Ir(111) surface with a 1/4 ML (2×2) oxygen overlayer in fcc hollow sites, Cl atom (bonded to H, and to Ir of the surface; donating an H bond to O) of intact adsorbed HCl, coverage 0.98 per nm²; PBEsol ΔSCF on r2SCAN+rVV10 geometries (remark: at best metastable, as a reacted form is lower); Cl 2p3/2 core-electron binding energy (CEBE) from EF on a scale anchored to one measured line: 200.12 eV
(2×2)-O_hcp/Ru(0001) at θ_O = 0.25, Cl atom (bonded to 3 Ru of the surface; one of 2 alike) of reacted Cl2 (split into 2 × Cl (on Ru)), coverage 0.99 per nm²; PBEsol ΔSCF on r2SCAN+rVV10 geometries (remark: other products may be lower); Cl 2p3/2 core-electron binding energy (CEBE) from EF on a scale anchored to one measured line: 198.66 eV
Si(110), with one H on each top Si atom, Cl atom (in ClMoO2; bonded to Mo) of the adsorbed product of the step Si-H* + MoO2Cl2 → Si-MoO2Cl* + HCl, coverage 0.80 per nm²; r2SCAN ΔSCF on r2SCAN+rVV10 geometries (remark: its lab check passed, but had no case like this; the product may have lower forms; less sure, as electrons probably drifted into a level that the hole pulls down); Cl 2p3/2 binding energy (referenced to the vacuum level of the adsorbate-free surface, calibrated to one measured line): 203.97 eV
bare Cu(111), Cl atom (in Cl3MoO; bonded to Mo) of reacted MoOCl4 (split into Cl3MoO (on Cu) and Cl (on Cu)), coverage 1.14 per nm²; PBEsol ΔSCF on r2SCAN+rVV10 geometries (remark: its lab check passed, but had no case like this; other products may be lower; a charge-transfer final state, so the main line may lie higher); Cl 2p3/2 core-electron binding energy (CEBE) from EF on a scale anchored to one measured line: 197.82 eV
clean NiSi(010) surface (indexed in Pnma with b as the shortest axis), Cl atom (bonded to Si, and to Ni of the surface; one of 2 alike) of intact adsorbed SiH2Cl2, coverage 0.89 per nm²; PBEsol ΔSCF on r2SCAN+rVV10 geometries (remark: its lab check passed, but had no case like this; the thin slab distorts; the surface is metastable, as it has a lower form; at best metastable, as a reacted form is lower); Cl 2p3/2 core-electron binding energy (CEBE) from EF on a scale anchored to one measured line: 198.61 eV
α-cristobalite SiO2(101) with 4.9 single silanols per nm², Cl atom (in Cl4H2NSi2; bonded to Si; Cl-Si 2.05 Å) of the adsorbed product of the step O-Si(SiCl3)Cl2* + NH3 → O-Si(SiCl3)Cl(NH2)* + HCl (earlier: Si2Cl6 binds at O-H and loses Cl as HCl; SiCl3 = trichlorosilyl), coverage 0.61 per nm²; HSE06 ΔSCF on r2SCAN+rVV10 geometries (remark: its lab check passed, but had no case like this; the product may have lower forms); Cl 2p3/2 binding energy (referenced to the vacuum level of the adsorbate-free surface, calibrated to one measured line): 205.72 eV
clean Rh(111) surface, Cl atom (in AlCl2; bonded to Al, and to Rh of the surface) of reacted AlCl3 (split into AlCl2 (on Rh) and Cl (on Rh)), coverage 1.01 per nm²; r2SCAN ΔSCF on r2SCAN+rVV10 geometries (remark: its lab check passed, but had no case like this; other products may be lower); Cl 2p3/2 core-electron binding energy (CEBE) from EF on a scale anchored to one measured line: 198.55 eV
(0001) face of AlN with three quarters of its outermost aluminum atoms bound to NH₂ and the remainder to NH₃, Cl atom (bonded to Zr; accepting an H bond from N; one of 4 alike) of intact adsorbed ZrCl4, coverage 1.00 per nm²; HSE06 ΔSCF on r2SCAN+rVV10 geometries (remark: its lab check passed, but had no case like this; the slab has an unscreened polarization field; the slab's own field lowers the top's lines by roughly 0.55 eV against the substrate's); Cl 2p3/2 binding energy (referenced to the vacuum level of the adsorbate-free surface, calibrated to one measured line): 201.48 eV